InGaZnO4 in the amorphous phase, In atom (bonded to 5 O; 3.59 Å from the defect) at interstitial H (charge -1; as H on metal; nearest metals Zn at 1.7 Å, Zn at 1.7 Å, Zn at 2.6 Å, Zn at 2.8 Å and Zn at 3.3 Å) | HSE06 on r2SCAN geometries (remark: such values missed their lab check, which had only other elements; a learned potential made the glass; usually not the lowest form at this charge; includes a lasting rearrangement of the glass) | ¹¹⁵In quadrupolar coupling constant C_Q 197 MHz